DFT results

We ran optB86b-vdW on Mo3 W2 (C2/m, no. 12) (-1% strain applied along the [001] axis) and found that its density of states N(E) averaged over approximately E_F ± 0.2 eV is 0.580 states/eV per atom.
We ran PBE on C15 LaPt2 (Fd-3m) and found that its density of states N(E) averaged over approximately E_F ± 0.2 eV is 0.405 states/eV per atom, its Hill shear modulus is 67.20 GPa, its Young's modulus (Voigt–Reuss–Hill average) is 175.9 GPa, its elastic constant C11 is 221.2 GPa, its elastic constant C12 is 119.8 GPa and its elastic constant C44 is 81.19 GPa.
When Co1 Ni2 Si4 Zr1 (Pm, no. 6) (in the unit cell of CoPtNi2Si4) is calculated with PW91, the density of states N(E) averaged over approximately E_F ± 0.2 eV is 0.397 states/eV per atom.
We ran PBE+SOC on tetragonal zirconium trialuminide and found that its density of states N(E) averaged over approximately E_F ± 0.2 eV is 0.272 states/eV per atom.
When Cu1 Sn4 (I4/mmm, no. 139) (in the unit cell of CuIn4) is calculated with PBE, the density of states N(E) averaged over approximately E_F ± 0.2 eV is 0.518 states/eV per atom.
We ran WC on MoReTe4 (P-6m2) and found that its density of states N(E) averaged over approximately E_F ± 0.2 eV is 0.611 states/eV per atom, its spin polarisation near the Fermi level is 13.52 % and its highest spin magnetic moment among all atomic sites is 0.291 μ_B.
When N2 Ta1 W1 (P-3m1, no. 164) is calculated with PBE, the density of states N(E) averaged over approximately E_F ± 0.2 eV is 0.413 states/eV per atom and the mean Fermi speed is 5.897 10⁵ m/s.
When Cu2 Ni1 Zn1 (P4/mmm, no. 123) is calculated with r2SCAN, the density of states N(E) averaged over approximately E_F ± 0.2 eV is 0.269 states/eV per atom.